RPBE on r2SCAN geometries run on graphite(0001), one impact of a neutral 14 eV Ar atom, incident at 60° from the normal, on a line that passes 1.62 Å from C at the top and 0.99 Å from C at the top, slab at 0 K, at the moment of the greatest force on the projectile (remark: not checked against measurements; one trajectory, not a mean) finished: system potential energy measured from that of the unperturbed target and the free projectile = 2.77 eV
r2SCAN+rVV10 on r2SCAN geometries run on Pt(111) without adsorbates, one impact of a neutral 14.3 eV Xe atom, incident angle 45° (0° = normal), undeflected path 1.40 Å from one Pt and 1.12 Å from a second, both in the topmost layer, sample at 0 K, frame with the highest force on the projectile (remark: not checked against measurements; one trajectory, not a mean) finished: system potential energy measured from that of the unperturbed target and the free projectile = 5.05 eV
RPBE on r2SCAN geometries run on bare Si(100), with buckled dimers (p(2×2)), one impact of a neutral 50 eV Ar atom, incident at 75° from the normal, on a line that passes 1.56 Å from Si at the top and 1.55 Å from Si 0.7 Å below the top, slab at 0 K, at the moment of the greatest force on the projectile (remark: not checked against measurements; one trajectory, not a mean) finished: system potential energy measured from that of the unperturbed target and the free projectile = 4.54 eV
RPBE on r2SCAN geometries run on W(100) without adsorbates, one impact of a neutral 25 eV He atom, incident along the normal, on a line that passes 0.42 Å from W at the top and 1.76 Å from W 1.5 Å below the top, slab at 0 K, at the moment of the greatest force on the projectile (remark: not checked against measurements; one trajectory, not a mean) finished: system potential energy measured from that of the unperturbed target and the free projectile = 21.59 eV
PBEsol on r2SCAN geometries run on MoS2 monolayer, one impact of a neutral 35 eV Ar atom, incident along the normal, aimed at a point 0.1 Å from the middle of the widest gap between the top atoms, on a line that passes 1.73 Å from S at the top and 1.87 Å from S at the top, slab at 0 K, at the moment of the greatest force on the projectile (remark: not checked against measurements; one trajectory, not a mean) finished: system potential energy measured from that of the unperturbed target and the free projectile = 10.79 eV
PBEsol on r2SCAN geometries run on Mo(110) without adsorbates, one impact of a neutral 25 eV F atom, incident along the normal, on a line that passes 0.87 Å from Mo at the top and 0.84 Å from Mo 2.1 Å below the top, slab at 0 K, at the moment of the greatest force on the projectile (remark: not checked against measurements; one trajectory, not a mean) finished: system potential energy measured from that of the unperturbed target and the free projectile = 10.06 eV
r2SCAN+rVV10 on r2SCAN geometries run on rearranged form of amorphous SiO2 with F, one impact of a neutral 15 eV Ar atom, incident along the normal, aimed at a point 0.1 Å from the middle of the widest gap between the top atoms, on a line that passes 1.84 Å from F 0.5 Å below the top and 1.56 Å from O 1.2 Å below the top, slab at 0 K, at the moment of the greatest force on the projectile (remark: not checked against measurements; one trajectory, not a mean; a learned potential made the glass) finished: system potential energy measured from that of the unperturbed target and the free projectile = 7.52 eV
r²SCAN run on fluorinated monoclinic HfO2(-111) with 18.3 × 10¹⁴ F atoms/cm², one impact of a neutral 15 eV Ar atom, incident along the normal, aimed at a point 0.1 Å from the middle of the widest gap between the top atoms, on a line that passes 1.73 Å from F 1.0 Å above the top and 1.85 Å from F 0.3 Å above the top, slab at 0 K, at the moment of the greatest force on the projectile (remark: not checked against measurements; one trajectory, not a mean) finished: system potential energy measured from that of the unperturbed target and the free projectile = 10.77 eV
r²SCAN run on Cu(111) without adsorbates, one impact of a neutral 5 eV H atom, incident along the normal, on a line that passes 0.71 Å from Cu at the top and 1.90 Å from Cu at the top, slab at 0 K, at the moment of the greatest force on the projectile (remark: not checked against measurements; one trajectory, not a mean; leaves out the loss to the electrons, which may be larger) finished: system potential energy measured from that of the unperturbed target and the free projectile = 1.61 eV
RPBE on r2SCAN geometries run on restructured a-Si3N4 with NH2 and NH, one impact of a neutral 15 eV Ar atom, incident along the normal, aimed at a point 0.1 Å from the highest Si atom, on a line that passes 0.60 Å from H 0.7 Å above the top and 0.66 Å from N at the top, slab at 0 K, at the moment of the greatest force on the projectile (remark: not checked against measurements; one trajectory, not a mean; a learned potential made the glass) finished: system potential energy measured from that of the unperturbed target and the free projectile = 5.35 eV
PBEsol on r2SCAN geometries run on clean Si0.5Ge0.5(100) p(2x2) slab with tilted dimers, one impact of a neutral 25 eV Ar atom, incident along the normal, on a line that passes 0.68 Å from Ge 4.4 Å below the top and 1.25 Å from Si 5.8 Å below the top, slab at 0 K, at the moment of the greatest force on the projectile (remark: not checked against measurements; one trajectory, not a mean) finished: system potential energy measured from that of the unperturbed target and the free projectile = 16.30 eV
r2SCAN+rVV10 on r2SCAN geometries run on Ru(0001) without adsorbates, one impact of a neutral 5 eV H atom, incidence: normal, aim offset: 0.1 Å from the highest Ru, impact parameters: 0.10 Å (Ru, top) and 1.48 Å (Ru, 2.0 Å below top), slab: 0 K, frame: max. force on projectile (remark: not checked against measurements; one trajectory, not a mean; leaves out the loss to the electrons, which may be larger) finished: system potential energy measured from that of the unperturbed target and the free projectile = 4.91 eV